Relaxed structures from a DFT study of the etch step (*Ge)(*GeH)(*Si)Si(OH) + H2O(g) + H2O(g) → (*Ge)(*Si)Si(OH)2 + *GeH2 + H2O(g) (H2O breaking the Si-Ge dimer bond, with a second H2O as the proton's relay) on Si0.5Ge0.5(100)-(2×1), with one H on each dimer atom

They can include metastable forms, forms that only their symmetry keeps from distorting, and reference structures, such as a clean host or a free molecule. Many lattices were held, and may come from another functional. Learned potentials proposed many of the starting structures, and made any amorphous part.

A slab (28 Ge, 28 H, 3 O and 28 Si atoms), relaxed in r2SCAN+rVV10 with the first 32 atoms held:
87
Lattice="11.0667 0 0 0 11.0667 0 0 0 27.5" pbc="T T F"
H 3.598 0.842 6.015
H 9.121 0.841 6.005
H 4.704 1.916 6.021
H 10.257 1.954 6.036
H 0.807 3.582 6.037
H 6.372 3.599 6.017
H 1.93 4.685 6.029
H 7.483 4.721 6.046
H 9.133 6.326 6.044
H 3.584 6.371 6
H 4.724 7.489 6.036
H 10.237 7.505 6.044
H 0.831 9.102 6.049
H 6.342 9.119 6.042
H 1.928 10.234 6.017
H 7.467 10.225 6.018
Ge 2.767 0 6.959
Ge 8.3 0 6.959
Si 0 2.767 6.959
Ge 5.533 2.767 6.959
Ge 2.767 5.533 6.959
Si 8.3 5.533 6.959
Si 0 8.3 6.959
Si 5.533 8.3 6.959
Si 1.383 1.383 8.343
Ge 6.917 1.383 8.343
Si 4.15 4.15 8.343
Ge 9.683 4.15 8.343
Si 1.383 6.917 8.343
Si 6.917 6.917 8.343
Ge 4.15 9.683 8.343
Ge 9.683 9.683 8.343
Si 2.723 2.809 9.673
Si 0.053 5.513 9.705
Ge 5.532 5.534 9.726
Ge 2.754 8.279 9.746
Si 8.255 8.302 9.688
Si 5.548 11.05 9.719
Ge -0.001 0.045 9.765
Ge 8.334 2.739 9.792
Ge 4.117 1.39 10.993
Ge 9.664 6.9 10.99
Si 1.366 4.125 11.133
Si 6.933 4.163 11.066
Si 1.398 9.703 11.066
Si 9.718 1.397 11.238
Ge 4.159 6.919 11.231
Ge 6.905 9.667 11.172
Ge 5.536 2.781 12.382
Si 8.277 5.541 12.362
Ge 11.053 8.323 12.374
Si 2.771 11.055 12.367
Si 0.045 2.76 12.582
Ge 2.726 5.483 12.623
Si 5.536 8.309 12.648
Ge 8.341 11.055 12.644
Si 1.461 1.285 13.83
Si 6.985 6.841 13.844
Si 4.084 9.776 13.848
Ge 6.831 1.432 13.945
Ge 9.63 4.225 13.853
Ge 1.289 6.982 13.941
Si 9.785 9.611 13.925
Ge 4.226 4.085 13.975
Si 4.999 0.449 15.13
Si 6.067 5.101 15.143
Si 10.516 6.044 15.135
Ge 8.794 7.783 15.126
Ge 2.268 8.876 15.139
Si 0.511 10.595 15.083
Ge 3.262 2.172 15.162
Ge 7.773 3.322 15.163
H 5.35 0.03 16.517
H 10.836 5.643 16.542
H 0.166 11.011 16.475
H 2.823 2.508 16.606
H 8.21 2.972 16.599
H 8.369 8.145 16.569
H 2.667 8.536 16.593
O 5.751 5.655 16.668
H 5.596 4.947 17.342
H 7.485 5.94 17.746
H 8.913 5.427 17.992
O 8.053 5.522 18.415
O 5.987 3.727 18.497
H 6.855 4.15 18.665
H 5.537 3.702 19.347

A slab (28 Ge, 28 H, 3 O and 28 Si atoms), relaxed in r2SCAN+rVV10 with the first 32 atoms held:
87
Lattice="11.0667 0 0 0 11.0667 0 0 0 27.5" pbc="T T F"
H 3.598 0.842 6.015
H 9.121 0.841 6.005
H 4.704 1.916 6.021
H 10.257 1.954 6.036
H 0.807 3.582 6.037
H 6.372 3.599 6.017
H 1.93 4.685 6.029
H 7.483 4.721 6.046
H 9.133 6.326 6.044
H 3.584 6.371 6
H 4.724 7.489 6.036
H 10.237 7.505 6.044
H 0.831 9.102 6.049
H 6.342 9.119 6.042
H 1.928 10.234 6.017
H 7.467 10.225 6.018
Ge 2.767 0 6.959
Ge 8.3 0 6.959
Si 0 2.767 6.959
Ge 5.533 2.767 6.959
Ge 2.767 5.533 6.959
Si 8.3 5.533 6.959
Si 0 8.3 6.959
Si 5.533 8.3 6.959
Si 1.383 1.383 8.343
Ge 6.917 1.383 8.343
Si 4.15 4.15 8.343
Ge 9.683 4.15 8.343
Si 1.383 6.917 8.343
Si 6.917 6.917 8.343
Ge 4.15 9.683 8.343
Ge 9.683 9.683 8.343
Si 2.718 2.81 9.67
Si 0.05 5.513 9.707
Ge 5.537 5.534 9.727
Ge 2.756 8.279 9.746
Si 8.256 8.295 9.689
Si 5.549 11.046 9.718
Ge 11.065 0.05 9.763
Ge 8.333 2.743 9.794
Ge 4.112 1.389 10.983
Ge 9.659 6.894 11
Si 1.363 4.124 11.135
Si 6.941 4.17 11.076
Si 1.397 9.706 11.057
Si 9.717 1.402 11.239
Ge 4.167 6.919 11.231
Ge 6.906 9.658 11.172
Ge 5.529 2.779 12.366
Si 8.285 5.534 12.397
Ge 11.047 8.335 12.362
Si 2.77 11.053 12.359
Si 0.037 2.767 12.593
Ge 2.725 5.49 12.613
Ge 8.342 11.05 12.633
Si 5.547 8.298 12.659
Si 1.458 1.282 13.821
Si 4.082 9.77 13.842
Ge 6.821 1.423 13.916
Ge 9.644 4.23 13.909
Si 6.997 6.838 13.885
Ge 1.27 6.979 13.914
Si 9.773 9.605 13.923
Ge 4.221 4.084 13.962
Si 4.996 0.446 15.113
Ge 3.258 2.169 15.148
Si 6.076 5.053 15.147
Ge 2.257 8.866 15.118
Si 0.505 10.593 15.07
Ge 7.764 3.284 15.164
Si 10.536 6.065 15.18
Ge 8.808 7.792 15.171
H 5.353 0.034 16.503
H 11.019 5.713 16.543
H 0.169 11.013 16.467
H 2.817 2.507 16.595
H 8.101 2.859 16.603
H 8.378 8.217 16.586
H 2.66 8.527 16.575
O 5.756 5.406 16.748
H 5.144 6.129 16.92
H 0.087 3.655 17.479
O 8.564 5.512 17.499
H 7.622 5.35 17.641
H 10.267 2.46 17.816
H 9.036 4.723 17.813
O 10.436 3.376 18.059

A slab (28 Ge, 26 H, 2 O and 28 Si atoms), relaxed in r2SCAN+rVV10 with the first 32 atoms held:
84
Lattice="11.0667 0 0 0 11.0667 0 0 0 27.5" pbc="T T F"
H 3.598 0.842 6.015
H 9.121 0.841 6.005
H 4.704 1.916 6.021
H 10.257 1.954 6.036
H 0.807 3.582 6.037
H 6.372 3.599 6.017
H 1.93 4.685 6.029
H 7.483 4.721 6.046
H 9.133 6.326 6.044
H 3.584 6.371 6
H 4.724 7.489 6.036
H 10.237 7.505 6.044
H 0.831 9.102 6.049
H 6.342 9.119 6.042
H 1.928 10.234 6.017
H 7.467 10.225 6.018
Ge 2.767 0 6.959
Ge 8.3 0 6.959
Si 0 2.767 6.959
Ge 5.533 2.767 6.959
Ge 2.767 5.533 6.959
Si 8.3 5.533 6.959
Si 0 8.3 6.959
Si 5.533 8.3 6.959
Si 1.383 1.383 8.343
Ge 6.917 1.383 8.343
Si 4.15 4.15 8.343
Ge 9.683 4.15 8.343
Si 1.383 6.917 8.343
Si 6.917 6.917 8.343
Ge 4.15 9.683 8.343
Ge 9.683 9.683 8.343
Si 2.744 2.801 9.674
Si 0.039 5.516 9.706
Ge 5.53 5.537 9.727
Ge 2.752 8.281 9.743
Si 8.266 8.276 9.688
Si 5.542 11.065 9.717
Ge 11.061 0.05 9.764
Ge 8.334 2.74 9.794
Ge 4.151 1.418 11.038
Ge 9.639 6.863 11.039
Si 1.371 4.123 11.094
Si 6.934 4.167 11.069
Si 1.396 9.708 11.059
Ge 6.906 9.661 11.119
Si 9.716 1.401 11.243
Ge 4.152 6.921 11.229
Si 2.767 0.002 12.358
Si 8.229 5.502 12.443
Ge 11.042 8.329 12.364
Ge 5.577 2.831 12.457
Si 0.062 2.788 12.554
Ge 2.702 5.475 12.595
Si 5.539 8.342 12.607
Ge 8.315 11.027 12.601
Si 1.456 1.299 13.816
Si 4.083 9.788 13.827
Ge 9.665 4.21 13.889
Si 6.95 6.9 13.851
Ge 1.268 6.976 13.919
Si 9.766 9.612 13.909
Ge 6.853 1.391 13.959
Ge 4.19 4.122 13.991
Si 4.986 0.451 15.13
Ge 8.785 7.8 15.137
Ge 2.243 8.896 15.087
Si 0.492 10.607 15.056
Ge 3.248 2.181 15.161
Si 10.511 6.06 15.161
Ge 8.57 2.518 15.256
Si 5.571 5.623 15.267
H 9.656 1.421 15.359
H 3.863 6.964 16.006
O 6.623 4.809 16.233
O 4.665 6.521 16.304
H 5.319 0.022 16.52
H 2.644 8.557 16.549
H 0.2 10.973 16.471
H 2.809 2.492 16.611
H 10.866 5.684 16.561
H 8.366 8.181 16.572
H 8.251 2.899 16.699
H 6.267 4.427 17.042

A slab (28 Ge, 26 H, 2 O and 28 Si atoms), relaxed in r2SCAN+rVV10 with the first 32 atoms held:
84
Lattice="11.0667 0 0 0 11.0667 0 0 0 27.5" pbc="T T F"
H 3.598 0.842 6.015
H 9.121 0.841 6.006
H 4.704 1.916 6.021
H 10.257 1.954 6.036
H 0.807 3.582 6.037
H 6.372 3.599 6.017
H 1.93 4.685 6.029
H 7.483 4.721 6.046
H 9.133 6.326 6.044
H 3.584 6.371 6
H 4.724 7.488 6.036
H 10.237 7.505 6.044
H 0.831 9.102 6.049
H 6.342 9.119 6.042
H 1.928 10.234 6.017
H 7.467 10.225 6.018
Ge 2.767 0 6.959
Ge 8.3 0 6.959
Si 0 2.767 6.959
Ge 5.533 2.767 6.959
Ge 2.767 5.533 6.959
Si 8.3 5.533 6.959
Si 0 8.3 6.959
Si 5.533 8.3 6.959
Si 1.383 1.383 8.343
Ge 6.917 1.383 8.343
Si 4.15 4.15 8.343
Ge 9.683 4.15 8.343
Si 1.383 6.917 8.343
Si 6.917 6.917 8.343
Ge 4.15 9.683 8.343
Ge 9.683 9.683 8.343
Si 2.743 2.801 9.675
Si 0.041 5.516 9.706
Ge 5.528 5.538 9.728
Ge 2.753 8.28 9.746
Si 8.265 8.277 9.69
Si 5.543 11.063 9.717
Ge 11.065 0.046 9.764
Ge 8.335 2.738 9.793
Ge 4.146 1.411 11.037
Ge 9.645 6.868 11.038
Si 1.377 4.13 11.098
Si 6.933 4.165 11.065
Si 1.398 9.706 11.065
Ge 6.9 9.656 11.125
Si 9.718 1.398 11.238
Ge 4.155 6.921 11.236
Ge 5.573 2.826 12.446
Si 8.232 5.503 12.429
Ge 11.052 8.321 12.373
Si 2.771 11.062 12.369
Si 0.071 2.779 12.546
Ge 2.71 5.475 12.609
Si 5.538 8.337 12.624
Ge 8.324 11.017 12.596
Si 1.455 1.297 13.818
Si 4.074 9.776 13.849
Ge 6.841 1.371 13.937
Ge 9.679 4.216 13.863
Si 6.964 6.885 13.854
Ge 1.285 6.982 13.939
Si 9.771 9.611 13.909
Ge 4.205 4.11 13.997
Si 4.983 0.444 15.136
Ge 8.792 7.796 15.138
Ge 2.244 8.892 15.127
Si 0.494 10.605 15.055
Ge 3.248 2.177 15.164
Ge 8.498 2.585 15.232
Si 10.52 6.055 15.157
Si 5.503 5.69 15.269
H 9.542 1.554 15.694
O 4.495 6.864 15.836
H 5.337 0.03 16.525
H 0.165 11.004 16.455
H 2.809 2.494 16.612
H 7.983 3.172 16.567
H 6.76 4.291 16.564
O 6.163 5.048 16.627
H 10.856 5.658 16.556
H 8.369 8.173 16.574
H 2.579 8.621 16.611
H 4.099 6.708 16.7

A slab (28 Ge, 26 H, 2 O and 28 Si atoms), relaxed in r2SCAN+rVV10 with the first 32 atoms held:
84
Lattice="11.0667 0 0 0 11.0667 0 0 0 27.5" pbc="T T F"
H 3.598 0.842 6.015
H 9.121 0.841 6.005
H 4.704 1.916 6.021
H 10.257 1.954 6.036
H 0.807 3.582 6.037
H 6.372 3.599 6.017
H 1.93 4.685 6.029
H 7.483 4.721 6.046
H 9.133 6.326 6.044
H 3.584 6.371 6
H 4.724 7.489 6.036
H 10.237 7.505 6.044
H 0.831 9.102 6.049
H 6.342 9.119 6.042
H 1.928 10.234 6.017
H 7.467 10.225 6.018
Ge 2.767 0 6.959
Ge 8.3 0 6.959
Si 0 2.767 6.959
Ge 5.533 2.767 6.959
Ge 2.767 5.533 6.959
Si 8.3 5.533 6.959
Si 0 8.3 6.959
Si 5.533 8.3 6.959
Si 1.383 1.383 8.343
Ge 6.917 1.383 8.343
Si 4.15 4.15 8.343
Ge 9.683 4.15 8.343
Si 1.383 6.917 8.343
Si 6.917 6.917 8.343
Ge 4.15 9.683 8.343
Ge 9.683 9.683 8.343
Si 2.745 2.8 9.674
Si 0.039 5.517 9.706
Ge 5.53 5.536 9.727
Ge 2.752 8.281 9.743
Si 8.266 8.276 9.689
Si 5.543 11.065 9.716
Ge 11.061 0.05 9.764
Ge 8.335 2.739 9.794
Ge 4.152 1.417 11.038
Ge 9.64 6.864 11.04
Si 1.372 4.124 11.093
Si 6.935 4.167 11.068
Si 1.397 9.708 11.058
Ge 6.907 9.662 11.12
Si 9.716 1.401 11.243
Ge 4.153 6.922 11.229
Si 2.769 0.002 12.358
Si 8.23 5.502 12.442
Ge 11.043 8.331 12.365
Ge 5.578 2.829 12.455
Si 0.062 2.789 12.553
Ge 2.703 5.475 12.594
Si 5.54 8.341 12.608
Ge 8.316 11.028 12.601
Si 1.456 1.299 13.814
Si 4.084 9.788 13.827
Ge 9.665 4.21 13.889
Si 6.951 6.899 13.851
Ge 1.27 6.977 13.92
Si 9.766 9.614 13.91
Ge 6.854 1.393 13.959
Ge 4.193 4.121 13.989
Si 4.987 0.451 15.129
Ge 8.785 7.8 15.137
Ge 2.244 8.899 15.089
Si 0.493 10.608 15.055
Ge 3.249 2.181 15.157
Si 10.511 6.06 15.161
Ge 8.569 2.521 15.257
Si 5.566 5.627 15.266
H 9.653 1.425 15.37
H 3.819 6.927 15.974
O 6.612 4.83 16.252
O 4.644 6.533 16.281
H 5.32 0.024 16.519
H 0.199 10.976 16.47
H 2.809 2.496 16.607
H 10.866 5.683 16.56
H 8.365 8.181 16.573
H 2.641 8.564 16.552
H 8.241 2.911 16.696
H 6.246 4.437 17.052
